Computed values

## H3 K1 Mg1 N2 in Pnma
r2SCAN results
centroid of the K-projected phonon DOS: 112 cm⁻¹
centroid of the Mg-projected phonon DOS: 332 cm⁻¹
centroid of the N-projected phonon DOS: 434 cm⁻¹
centroid of the H-projected phonon DOS: 1525 cm⁻¹

## Sn(SO3)2 in P21/c
r2SCAN results
centroid of the Sn-projected phonon DOS: 199 cm⁻¹
centroid of the S-projected phonon DOS: 496 cm⁻¹
centroid of the O-projected phonon DOS: 460 cm⁻¹

## RuNbO4 in I41md
r2SCAN results
average phonon frequency: 382 cm⁻¹
first-moment Debye temperature: 733 K
width of the largest phonon bandgap: 51 cm⁻¹
ZPVE: 71.1 meV atom⁻¹
specific heat at constant volume at 298 K: 0.432 J/(g K)

## Mg1 Sb2 Se4 in C2/m
r2SCAN+rVV10 results
centroid of the Mg-projected phonon DOS: 211 cm⁻¹
centroid of the Sb-projected phonon DOS: 108 cm⁻¹
centroid of the Se-projected phonon DOS: 128 cm⁻¹

## Mn1 P1 Rb1 in P4/nmm
r2SCAN+rVV10 results
centroid of the Rb-projected phonon DOS: 86 cm⁻¹
centroid of the Mn-projected phonon DOS: 170 cm⁻¹
centroid of the P-projected phonon DOS: 238 cm⁻¹

## Ge2 Mg1 Mn1 O6 in C2/c
r2SCAN+U results
centroid of the Mg-projected phonon DOS: 324 cm⁻¹
centroid of the Mn-projected phonon DOS: 187 cm⁻¹
centroid of the Ge-projected phonon DOS: 297 cm⁻¹
centroid of the O-projected phonon DOS: 475 cm⁻¹

## Nb3Au2 in I4/mmm
r2SCAN results
centroid of the Nb-projected phonon DOS: 172 cm⁻¹
centroid of the Au-projected phonon DOS: 98 cm⁻¹

## Ag3 Sb1 in Pmmn
r2SCAN results
centroid of the Ag-projected phonon DOS: 79 cm⁻¹
centroid of the Sb-projected phonon DOS: 93 cm⁻¹